Computed values

r2SCAN with spin-orbit coupling gives WC-type niobium(III) nitride a r2SCAN Weyl node separation Δk for the nodes nearest E<sub>F</sub> of 0.00 Å⁻¹. r2SCAN with spin-orbit coupling gives orthorhombic Ag2HgGeO4 (Fmm2) a r2SCAN Weyl node separation Δk for the nodes nearest E<sub>F</sub> of 0.00 Å⁻¹.